Computed values

Na2LiScCl6 (Fm-3m); MS2 (remark: doubtful: it includes the strain energy of another functional's geometry); ΔE_f -2.00 eV atom⁻¹
6H-SiC (P63mc), started as P63mc; DFT-LDA (remark: doubtful: it includes the strain energy of another functional's geometry); ΔE_f -0.28 eV atom⁻¹; vs measured: formation enthalpy -65.2 kJ/mol (6H, 298 K)
Gd2CuO4 (P21/c); PBE+U; ΔE_f -3.01 eV atom⁻¹
Ni2MoWSi8 (C222); MACE-MPA-0 (machine-learned potential) (remark: doubtful: it relaxed to a cell whose proportions differ from the given one's by over 8%); ΔE_f -0.12 eV atom⁻¹
Zr2Nb3C2N3 (Cm); PET-OMAD-S (machine-learned potential); ΔE_f -1.21 eV atom⁻¹
Ti2Pt3Se10 (P-3m1); r2SCAN meta-GGA (remark: doubtful: it includes the strain energy of another functional's geometry); ΔE_f -0.76 eV atom⁻¹
ZrNbN2 (P3m1); DFT (PBE) (remark: doubtful: it includes the strain energy of another functional's geometry); ΔE_f -1.41 eV atom⁻¹
Pb4CGe3 (Amm2); MACE-MPA-0 (machine-learned potential); ΔE_f 0.59 eV atom⁻¹